According to HSE06 hybrid DFT, a Si vacancy near the Si3N4/Si(111) interface (0.7 Å into the Si from interface 1, at a site bonded to 1 N + 3 Si) (remark: one site in one model; the defect moves or rebonds away from this site; includes a wider rearrangement of the stack; this method missed its lab check; includes rebonding) has a defect level for the vertical transition from charge +2 to +1, measured from the silicon valence band edge of 1.07 eV, a reorganization energy in the final charge state, q = +2 → +1 of 0.62 eV, a defect level for the vertical transition from charge +1 to +2, measured from the silicon valence band edge of -0.17 eV, a reorganization energy in the final charge state, q = +1 → +2 of 0.62 eV and a mass-weighted atomic displacement on charge capture or emission, ΔQ (+2/+1) of 4.3 amu^½ Å. According to HSE06 hybrid DFT, a Si vacancy near the Al2O3/Si(001) interface (4.6 Å into the Si from interface 2, the lower (001) face of Si against Al2O3, at a site bonded to 4 Si) (remark: one site in one model; a nearby site is lower; a lower state of another sort isn't counted; this method missed its lab check; includes rebonding) has a defect level for the vertical transition from charge 0 to -1, measured from the silicon valence band edge of 1.10 eV, a reorganization energy in the final charge state, q = 0 → -1 of 0.31 eV, a defect level for the vertical transition from charge -1 to 0, measured from the silicon valence band edge of 0.48 eV, a reorganization energy in the final charge state, q = -1 → 0 of 0.31 eV and a mass-weighted atomic displacement on charge capture or emission, ΔQ (0/-1) of 4.8 amu^½ Å.